DFT results

r²SCAN gives a Ga atom (bonded to 5 O; 3.60 Å from the defect) at an O vacancy holding one H (charge -1; as H on metal; the missing O was bonded to 2 In and 2 Zn; nearest metals Zn at 1.6 Å, Zn at 2.2 Å, In at 2.3 Å, In at 2.6 Å and Zn at 3.1 Å) in amorphous-phase InGaZnO₄ (remark: such values missed their lab check; a learned potential made the glass; it may ionize in a larger cell; metals trap two of the electrons, and in HSE06 such forms are almost never as stable as charge +1; includes a lasting rearrangement of the glass) a C_Q (e²qQ/h) of ⁷¹Ga of 13.9 MHz and an EFG asymmetry parameter η of 0.54.

r²SCAN predicts that a Ga atom (bonded to 4 O; 3.74 Å from the defect) at interstitial H (charge -1; as a hydroxyl; nearest metals In at 2.6 Å, Ga at 2.6 Å, In at 2.6 Å, Ga at 2.9 Å and Ga at 3.3 Å) in amorphous phase of In-Ga-Zn-O with 1:2:1 cation stoichiometry (remark: such values missed their lab check; a learned potential made the glass; metals trap two of the electrons, and in HSE06 such forms are almost never as stable as charge +1; includes a lasting rearrangement of the glass) has a C_Q (e²qQ/h) of ⁷¹Ga of 18.6 MHz and an EFG asymmetry parameter η of 0.48.

HSE06 on r²SCAN geometries predicts that a Ga atom (bonded to 4 O at 1.77 to 2.00 Å) in amorphous-phase Ga₂O₃ (pristine, quenched model 1) (remark: such values missed their lab check; a learned potential made the glass; the sign means little, as η is near 1) has a C_Q (e²qQ/h) of ⁷¹Ga of 31.3 MHz.

r²SCAN predicts that a Ga atom (bonded to 4 O; 3.21 Å from the defect) at interstitial H (charge -1; as H on metal; nearest metals Zn at 1.8 Å, In at 1.9 Å, Ga at 2.7 Å, In at 3.2 Å and Ga at 3.2 Å) in amorphous phase of In-Ga-Zn-O with 1:3:2 cation stoichiometry (remark: such values missed their lab check; a learned potential made the glass; usually not the lowest form at this charge) has a C_Q (e²qQ/h) of ⁷¹Ga of -16.2 MHz and an EFG asymmetry parameter η of 0.25.